Relaxed structures from a DFT study of an O vacancy near the interface of amorphous Al2O3 on monolayer MoS2

They can include metastable forms and reference structures, such as a clean host or a free molecule. Learned potentials proposed many of the starting structures, and made any amorphous part.

A periodic cell (Al120H16Mo32O187S64), relaxed in HSE06+D3(BJ):
419
Lattice="12.6898 10.9897 0 -12.6898 10.9897 0 0 0 19.6064" pbc="T T T"
S 0.415 7.209 1.545
S 0.414 18.199 1.545
S 0.388 1.735 1.624
S -4.35 4.464 1.559
S -1.169 4.464 1.56
S 1.989 4.46 1.586
S -5.936 7.208 1.565
S -2.771 7.22 1.558
S 3.592 7.2 1.557
S 6.753 7.208 1.567
S -10.677 9.952 1.572
S -7.513 9.956 1.561
S -4.351 9.958 1.563
S -1.205 9.96 1.574
S 2.013 9.951 1.571
S 5.176 9.955 1.561
S 8.339 9.957 1.564
S 11.485 9.96 1.575
S -9.101 12.711 1.562
S -5.935 12.709 1.56
S -2.765 12.707 1.568
S 0.389 12.725 1.621
S 3.589 12.711 1.56
S 6.755 12.708 1.56
S 9.926 12.707 1.569
S 1.989 15.45 1.584
S -7.524 15.451 1.563
S -4.351 15.453 1.559
S -1.169 15.454 1.559
S 5.167 15.451 1.561
S -2.771 18.209 1.559
S 3.593 18.191 1.556
Mo 3.583 3.547 3.109
Mo -2.761 3.558 3.1
Mo 0.405 3.567 3.135
Mo -4.349 6.292 3.097
Mo -1.175 6.302 3.085
Mo 1.999 6.3 3.096
Mo 5.168 6.287 3.105
Mo -9.092 9.028 3.097
Mo -5.93 9.043 3.104
Mo -2.77 9.046 3.111
Mo 0.396 9.038 3.085
Mo 3.597 9.028 3.097
Mo 6.759 9.043 3.104
Mo 9.92 9.046 3.112
Mo -10.687 11.797 3.099
Mo -7.52 11.79 3.098
Mo -4.355 11.789 3.1
Mo -1.187 11.784 3.115
Mo 2.003 11.797 3.097
Mo 5.17 11.79 3.097
Mo 8.335 11.789 3.1
Mo 11.503 11.784 3.117
Mo -5.936 14.538 3.102
Mo -2.761 14.548 3.099
Mo 3.583 14.537 3.107
Mo 6.754 14.538 3.102
Mo 0.405 14.557 3.133
Mo -4.349 17.282 3.098
Mo -1.174 17.292 3.084
Mo 2 17.289 3.095
Mo 5.169 17.277 3.103
Mo 0.396 20.027 3.086
S -4.348 4.463 4.64
S -1.187 4.498 4.632
S -5.933 7.208 4.639
S -2.758 7.209 4.631
S 0.409 7.214 4.628
S 3.585 7.205 4.642
S 6.757 7.208 4.64
S -10.7 9.94 4.592
S 1.989 9.941 4.591
S -7.518 9.958 4.639
S -4.352 9.962 4.649
S -1.175 9.951 4.644
S 5.171 9.959 4.639
S 8.337 9.962 4.649
S -9.101 12.699 4.632
S -5.938 12.706 4.641
S -2.771 12.716 4.632
S 0.411 12.706 4.649
S 3.588 12.7 4.63
S 6.751 12.706 4.64
S 9.918 12.716 4.633
S -7.52 15.447 4.646
S 5.17 15.447 4.644
S -4.347 15.452 4.641
S -1.186 15.488 4.63
S -2.757 18.198 4.631
S 0.41 18.203 4.627
S 3.585 18.194 4.641
S -1.175 20.94 4.645
S 0.411 1.716 4.652
S 2.004 4.481 4.653
S 2.004 15.471 4.651
H -10.704 10.618 6.595
H 1.982 10.621 6.598
H -4.339 6.966 6.782
H -4.357 17.96 6.78
H -3.639 12.94 7.068
H 9.068 12.95 7.067
O -1.285 3.501 7.331
H -9.46 13.304 7.337
H 3.223 13.305 7.334
O -1.284 14.487 7.326
O 2.265 2.617 7.372
O 2.257 13.609 7.372
O -10.404 10.883 7.473
O 2.281 10.886 7.476
O -1.022 6.562 7.701
O -4.159 6.882 7.726
O -2.115 9.125 7.664
O -1.024 17.549 7.693
O -4.167 17.869 7.721
O -2.117 20.114 7.658
O -0.328 0.631 7.839
O -0.332 11.62 7.838
O -7.952 13.018 7.802
O 4.731 13.025 7.787
O 0.766 8.877 7.87
O -3.228 12.628 7.874
O 9.47 12.627 7.874
O 0.763 19.868 7.866
O -6.049 15.541 8.037
O 6.643 15.553 8.02
O 3.864 4.772 8.135
Al -0.665 4.875 8.127
O 1.09 5.328 8.072
O 3.865 15.775 8.115
Al -0.666 15.862 8.122
O 1.088 16.32 8.063
Al 1.353 1.299 8.237
Al -1.422 2.023 8.176
Al -2.438 7.536 8.196
Al -0.675 9.859 8.228
Al 1.346 12.291 8.24
Al -1.43 13.01 8.17
Al -2.443 18.522 8.184
Al -0.678 20.849 8.225
Al 0.782 7.127 8.311
O 2.74 7.56 8.335
Al 0.779 18.118 8.302
O 2.74 18.554 8.323
O -8.12 9.895 8.444
O 4.56 9.889 8.436
Al -7.43 14.579 8.438
Al 5.259 14.591 8.412
Al 2.208 4.037 8.49
Al -10.17 9.361 8.482
Al 2.521 9.361 8.485
Al 2.216 15.038 8.477
Al -5.559 6.073 8.62
O -7.064 7.136 8.596
O 5.62 7.128 8.596
Al -5.563 17.057 8.622
Al -7.511 11.597 8.719
Al 5.168 11.597 8.7
Al 3.966 6.401 8.785
Al 3.97 17.4 8.776
O 6.838 12.061 9.129
O 0.514 2.756 9.207
O -5.842 12.063 9.153
O 0.506 13.742 9.215
Al -7.156 8.726 9.384
Al 5.526 8.722 9.377
Al -4.12 12.39 9.415
Al 8.557 12.386 9.401
O -10.321 12.082 9.675
O 2.366 12.086 9.675
O -1.807 1.923 9.931
O -1.107 4.819 9.855
O -2.574 7.213 9.9
O -1.818 12.912 9.926
O -1.103 15.803 9.85
O -2.577 18.194 9.886
O 0.244 7.302 10.009
O -0.65 9.901 10.011
O 0.245 18.291 10.001
O -0.653 20.889 10.008
O 2.641 3.741 10.172
O 6.888 9.345 10.246
O -10.523 9.643 10.242
O 2.168 9.646 10.246
O -3.314 11.017 10.167
O 9.371 11.022 10.163
O -7.417 14.35 10.23
O 5.268 14.372 10.201
O 2.643 14.742 10.159
O -5.081 6.196 10.32
O -5.799 9.355 10.259
O -5.085 17.173 10.321
O 3.718 6.146 10.54
O -7.815 11.52 10.528
O 4.869 11.528 10.506
O 3.716 17.145 10.53
O 8.036 13.559 10.632
Al 1.619 2.37 10.658
Al -0.898 3.267 10.679
Al -1.153 6.392 10.749
Al 1.63 13.37 10.654
O -4.64 13.554 10.657
Al -0.884 14.246 10.67
Al -1.152 17.379 10.736
Al -1.461 11.273 10.808
Al 11.23 11.273 10.806
O -8.034 8.566 10.897
O 4.652 8.561 10.895
Al 0.588 8.837 10.908
Al -6.444 12.887 10.888
Al 6.222 12.907 10.857
Al 0.586 19.825 10.904
Al -9.555 11.12 10.954
Al 3.14 11.125 10.952
Al 4.008 4.434 11.121
Al -4.446 10.101 11.096
Al 8.241 10.094 11.082
Al 4.01 15.434 11.11
Al -3.74 7.145 11.322
Al -3.741 18.125 11.309
O 0.156 0.94 11.379
O 0.147 11.935 11.384
Al 3.43 7.546 11.64
Al 3.432 18.541 11.636
Al -7.05 9.966 11.738
Al 5.643 9.951 11.738
O 0.504 3.247 11.835
Al -5.838 5.612 11.789
O -3.509 8.834 11.849
O 9.182 8.826 11.829
O 0.517 14.239 11.833
Al -5.84 16.592 11.794
O -2.122 3.529 12.021
O -5.613 11.194 11.989
O 7.072 11.164 11.987
O -2.104 14.513 12.023
O -2.439 6.225 12.098
O 1.77 7.92 12.131
O -10.076 12.65 12.148
O 2.622 12.652 12.143
Al -3.819 14.122 12.073
Al 8.854 14.111 12.058
O -2.432 17.211 12.08
O 1.771 18.911 12.126
O -0.115 5.696 12.243
O -0.107 16.686 12.238
O 5.334 4.952 12.298
O -0.621 8.423 12.314
O 5.333 15.955 12.287
O -0.621 19.409 12.31
O -8.779 10.338 12.424
O 3.924 10.347 12.42
O -2.047 10.839 12.49
O 10.652 10.829 12.486
O 2.88 4.375 12.643
O 5.895 13.267 12.615
O 2.891 15.366 12.636
O -4.966 4.315 12.67
O -4.934 6.794 12.74
O 7.76 6.79 12.732
O -6.773 13.269 12.674
O -4.96 15.303 12.684
Al 0.752 1.544 12.909
Al 0.768 12.536 12.905
Al -2.116 9.124 13.028
Al -2.124 20.103 13.011
Al 1.007 4.433 13.091
Al -1.732 4.935 13.081
Al 0.467 7.163 13.12
Al 1.022 15.422 13.089
Al -1.708 15.932 13.067
Al 0.472 18.153 13.116
O -6.466 9.038 13.17
O 6.222 9.022 13.171
O -3.844 12.829 13.241
O 8.839 12.79 13.189
O 4.019 7.13 13.319
O 4.023 18.126 13.315
Al 7.103 12.236 13.603
Al -5.569 12.262 13.642
Al -9.497 13.7 13.616
Al 3.216 13.697 13.612
Al -2.342 12.047 13.701
Al 10.332 12.037 13.694
Al -6.587 14.796 13.704
Al 6.103 14.8 13.676
O -11.286 11.021 13.775
O 1.425 11.025 13.776
Al -9.553 10.831 13.859
Al 3.159 10.834 13.863
Al 3.392 5.592 14.007
Al 3.405 16.584 14
O -0.685 1.552 14.075
O 1.471 2.859 14.13
Al -4.56 5.718 14.092
O 1.564 5.881 14.128
Al -7.77 8.42 14.142
Al 4.922 8.407 14.146
O -0.666 12.539 14.074
O 1.492 13.848 14.128
Al -4.549 16.714 14.088
O 1.575 16.871 14.123
O -0.501 4.349 14.297
O -3.036 4.792 14.294
O -0.486 15.336 14.293
O -3.011 15.811 14.276
O 9.477 8.653 14.444
O 4.344 3.873 14.473
O -3.207 8.645 14.456
O 4.356 14.868 14.468
O -0.592 7.148 14.649
O -8.974 12.288 14.644
O -0.583 18.137 14.644
Al -5.183 9.141 14.732
Al 7.503 9.142 14.734
O 3.753 12.288 14.651
O -5.709 10.908 14.772
O 6.965 10.902 14.779
O 6.894 13.601 14.805
O -6.105 16.226 14.779
O 6.577 16.233 14.791
O -9.025 9.507 14.917
O 3.673 9.503 14.916
O -0.958 9.747 14.883
O -0.971 20.74 14.893
Al -12.428 10.949 15.091
Al 0.274 10.95 15.085
O -2.883 11.409 15.192
O 9.789 11.42 15.196
Al -0.095 2.833 15.374
Al -0.077 13.82 15.37
O 6.041 8.242 15.472
O -6.651 8.255 15.47
Al 0.064 5.644 15.647
Al 0.075 16.633 15.643
O -4.2 6.561 15.696
Al -2.54 7.131 15.73
O -4.206 17.559 15.69
Al -2.542 18.11 15.733
O 3.65 5.848 15.8
O 3.656 16.844 15.796
Al -2.764 4.349 16.018
Al -0.138 8.378 15.966
Al -2.647 9.796 16.007
Al 10.045 9.793 15.994
Al -2.742 15.331 15.987
Al -0.141 19.364 15.966
O 0.509 1.294 16.245
O -1.879 2.818 16.214
Al 4.439 4.319 16.235
O 1.16 9.628 16.183
O 0.523 12.282 16.242
O -1.865 13.8 16.196
Al 4.448 15.317 16.227
O 1.154 20.617 16.18
Al -5.657 13.724 16.321
O -1.668 5.675 16.382
O -4.432 9.623 16.4
O 8.261 9.621 16.401
Al -8.612 12.423 16.383
Al 4.102 12.424 16.398
O -1.659 16.659 16.378
O 0.684 4.117 16.462
Al -9.805 9.528 16.49
Al 2.893 9.526 16.49
O 0.696 15.105 16.459
Al -5.573 5.505 16.57
O 0.979 7.004 16.592
Al -5.608 11.012 16.612
Al 7.086 11.007 16.616
Al -2.838 12.39 16.647
Al 7.045 13.739 16.566
Al -5.57 16.472 16.565
O 0.983 17.993 16.59
O -1.778 8.351 16.746
Al 9.866 12.381 16.66
O -4.327 15.105 16.676
O -1.783 19.332 16.742
O 3.367 3.011 16.81
O -4.333 4.129 16.764
O -6.949 12.284 16.773
O 3.382 14.003 16.804
O 5.756 12.297 16.864
O -6.743 15.041 16.98
O 5.931 15.072 17.032
Al 2.648 6.611 17.087
O -4.535 12.442 17.06
O 8.177 12.425 17.121
Al 2.653 17.603 17.085
Al -7.099 8.079 17.158
Al 5.592 8.061 17.157
O -9.678 11.19 17.19
O 3.025 11.188 17.188
O -9.038 8.14 17.291
O 3.652 8.134 17.291
O -2.124 10.996 17.465
O 10.586 10.982 17.455
Al 1.98 3.826 17.597
O 6.332 6.625 17.633
O -6.351 6.651 17.637
Al 1.993 14.814 17.593
O -6.715 9.78 17.677
O 5.973 9.766 17.671
Al -11.322 11.782 17.669
Al 1.378 11.779 17.666
H -1.352 10.873 18.043
H 11.353 10.85 18.037
O 2.623 5.293 18.188
O 2.631 16.283 18.184
H -7.213 10.206 18.378
H 5.484 10.19 18.379
O 1.537 2.368 18.546
O 1.553 13.356 18.542
O -12.343 10.842 18.68
O 0.349 10.849 18.679
H 0.597 10.042 19.123
H 0.608 21.037 19.138
H 1.019 2.374 19.365
H 1.034 13.363 19.361
